According to PBEsol, a (001) superlattice of perovskite SrTiO3 and SrZrO3 (1 and 1 cation planes in turn, stress-free, space group Pc, pseudocubic axes a ≤ b) (remark: not checked against measurements) has a lattice constant a of 3.999 Å, a lattice constant b of 3.999 Å, a lattice constant c of 3.998 Å, a volume per formula unit of 63.94 Å³, a mean bond angle at the anions that join octahedra of 161.9 degrees and a largest deviation of a cell angle from 90° of 0.1 degrees. At the LDA level, polar orthorhombic (Pca21) ZrO2 with Al on 12.5% of the cation sites and Nb on 12.5% of the cation sites (stress-free, one quasi-random Zr24Al4Nb4O64 cell) (remark: not checked against measurements) shows a lattice constant a of 5.211 Å, a lattice constant b of 4.935 Å and a lattice constant c of 4.980 Å.